MgAl$_2$C$_2$ (#164) | r²SCAN | E$_{form}$ 0.24 eV per atom
InGa$_7$Se$_{20}$ (#8), (20$\bar{1}$) surface plane | r2SCAN+rVV10 | surface energy per unit area 0.16 J/m2
Cs24Cr7O25(SeO3) (P1) | HSE06 | calculated E$_{gap}$ 2.51 eV
Zr2Co2Al (Immm) | r²SCAN | calculated E$_{gap}$ 0.00 eV
VTe$_2$I$_2$ (#12) | r2SCAN+D4 | highest magnetic moment on any atom 1.75 Bohr magnetons | saturation magnetic polarisation J$_s$ 0.00 T | magnetic energy difference ΔE = E$_{other}$ − E$_{FM}$ (lowest-energy other order) -13 meV per magnetic atom
In2BiSe (P4/mmm), (210) surface | r2SCAN+rVV10 | surface energy per unit area 0.45 J/m2
LaNi$_3$In$_6$ (#59), (100) surface plane, slab: large | RPBE | E$_{ads}$(H) from RPBE -0.50 eV
HfZr$_4$O (#15), (001) surface plane | r2SCAN+rVV10 | work function Φ 3.38 eV
hexagonal BaAl2O4 (P63), (10-11) surface | r²SCAN | surface energy per unit area 1.54 J/m2
Y$_3$InO$_6$ (#148), point defect V$_\text{O}^{0}$, O-rich chemical potentials | r²SCAN | defect formation energy 5.63 eV
Sr$_3$Ga$_4$O$_9$ (#2), (100) surface plane | r²SCAN | ionisation energy 5.33 eV
Zr$_2$CuSb$_3$ (#115) | r2SCAN+rVV10 | average energy of a set of vacancies 1.96 eV
Mn$_{14}$FeCo (#123) | r²SCAN | average energy of a set of vacancies 1.64 eV
Mn$_2$Pd$_3$ (#12) | r²SCAN | D$_{calc}$ 9.58 g/cm^3 | formation energy ΔE$_{cp}$ relative to the most competing phases 138 meV/atom | atomisation energy per atom 4.11 eV per atom | N(E$_F$) 0.36 per eV per atom
Ge$_2$N$_3$H (#36) | r²SCAN | total magnetic moment per atom 0.00 μB per atom
HgFe$_2$O$_4$ (#227), (110) surface plane | r2SCAN+U+rVV10 | surface energy per unit area 1.38 J/m2
La$_{12}$In$_{20}$O$_{47}$Se (#1) | HSE06 | calculated E$_g$ (direct) 2.87 eV | calculated band gap with SOC 2.83 eV | D$_{calc}$ 6.59 g/cm^3 | formation energy ΔE$_{cp}$ relative to the most competing phases 52 meV/atom
K$_2$PtIn (#129) | r²SCAN | atomic volume 37.5 Å³/atom
Cu$_2$CdS$_2$ (#164) | the study of doping limits (r2SCAN+rVV10, against HSE06's band edges) | p-type doping limit relative to the valence band maximum -0.21 eV | n-type doping limit below the conduction band minimum 0.469 eV
FeCo$_6$Ga$_5$ (#164) | r²SCAN | shear modulus of elasticity 101 GPa | modulus of elasticity 258 GPa
In$_2$AlP$_3$ (#119) | r2SCAN+rVV10 | atomic volume 23.6 Å³/atom
Ag$_8$Cu$_8$Hg$_8$Ge$_7$VS$_{32}$ (#82) | r²SCAN | bulk modulus 69 GPa
cubic antiperovskite La$_3$AlN | r2SCAN with the coupling to phonons | Sommerfeld constant γ from r2SCAN 7.37 mJ/(mol K²)
Li2FeI4 (P-42m) | r2SCAN+rVV10 | highest magnetic moment on any atom 3.47 Bohr magnetons | saturation magnetic polarisation J$_s$ 0.00 T | magnetic energy difference ΔE = E$_{other}$ − E$_{FM}$ (lowest-energy other order) -3 meV per magnetic atom